Compound, Theory, Remark, Result
tetragonal CuInSe2(110) deposited on cubic Li2S(110), r²SCAN+rVV10 with HSE06 band edges, -, valence band offset (CuInSe2 relative to Li2S) 1.71 eV; conduction band offset (CuInSe2 relative to Li2S) -1.87 eV
hexagonal MoS2(0001) deposited on β-Lu2Si2O7(110), r²SCAN+rVV10 with HSE06 band edges, -, valence band offset (MoS2 relative to Lu2Si2O7) 2.47 eV; conduction band offset (MoS2 relative to Lu2Si2O7) -2.81 eV
orthorhombic GeSe(001) deposited on stannite Cu2CdSnTe4(101), r²SCAN+rVV10 with HSE06 band edges, -, valence band offset (GeSe relative to Cu2CdSnTe4) 0.0639 eV; conduction band offset (GeSe relative to Cu2CdSnTe4) 0.883 eV
cubic Ca3SnO(110) deposited on rhombohedral KLuS2(10-14), r²SCAN+rVV10 with HSE06 band edges, -, valence band offset (Ca3SnO relative to KLuS2) 3.45 eV; conduction band offset (Ca3SnO relative to KLuS2) 0.406 eV
Fm-3m CaTe(100) on I41/amd CaCrO4(110), r²SCAN+rVV10 with HSE06 band edges, -, valence band offset (CaTe relative to CaCrO4) 3.49 eV; conduction band offset (CaTe relative to CaCrO4) 1.96 eV
Fm-3m ZrO2(110) on F-43m CdS(110), r²SCAN+rVV10 with HSE06 band edges, -, valence band offset (ZrO2 relative to CdS) -1.33 eV; conduction band offset (ZrO2 relative to CdS) 1.56 eV
cubic ZnS(110) deposited on orthorhombic LaAsTe(001), r²SCAN+rVV10 with HSE06 band edges, -, valence band offset (ZnS relative to LaAsTe) -2.07 eV; conduction band offset (ZnS relative to LaAsTe) 0.875 eV
orthorhombic Zn2SnO4(001) [spinel (100)] deposited on tetragonal AlInP2(100) [zincblende (110)], r²SCAN+rVV10 with HSE06 band edges, -, valence band offset (Zn2SnO4 relative to AlInP2) -2.13 eV; conduction band offset (Zn2SnO4 relative to AlInP2) -1.50 eV
cubic InAs(110) deposited on cubic SnTe(110), r²SCAN+rVV10 with HSE06 band edges, -, valence band offset (InAs relative to SnTe) -0.824 eV; conduction band offset (InAs relative to SnTe) -0.787 eV
tetragonal ScPO4(100) deposited on cubic Si(111), r²SCAN+rVV10 with HSE06 band edges, -, valence band offset (ScPO4 relative to Si) -4.89 eV; conduction band offset (ScPO4 relative to Si) 0.704 eV
wurtz-stannite Cu2ZnSiS4(010) deposited on orthorhombic InS(010), r²SCAN+rVV10 with HSE06 band edges, -, valence band offset (Cu2ZnSiS4 relative to InS) 0.360 eV; conduction band offset (Cu2ZnSiS4 relative to InS) 1.17 eV
orthorhombic YAlO3(110) deposited on orthorhombic BaI2(001), r²SCAN+rVV10 with HSE06 band edges, -, valence band offset (YAlO3 relative to BaI2) -1.91 eV; conduction band offset (YAlO3 relative to BaI2) 1.55 eV
cubic Xe(100) deposited on orthorhombic CsS(011), r²SCAN+rVV10 with HSE06 band edges, -, valence band offset (Xe relative to CsS) -4.51 eV; conduction band offset (Xe relative to CsS) -0.245 eV
hexagonal WS2(0001) deposited on tetragonal HfO2(101), r²SCAN+rVV10 with HSE06 band edges, -, valence band offset (WS2 relative to HfO2) 2.89 eV; conduction band offset (WS2 relative to HfO2) -1.91 eV
monoclinic MgWO4(110) deposited on cubic BaSnO3(110), r²SCAN+rVV10 with HSE06 band edges, -, valence band offset (MgWO4 relative to BaSnO3) -0.633 eV; conduction band offset (MgWO4 relative to BaSnO3) 1.60 eV
trigonal Tm2O2S(0001) deposited on hexagonal MoSe2(0001), r²SCAN+rVV10 with HSE06 band edges, 4f levels left out, valence band offset (Tm2O2S relative to MoSe2) -0.366 eV; conduction band offset (Tm2O2S relative to MoSe2) 2.36 eV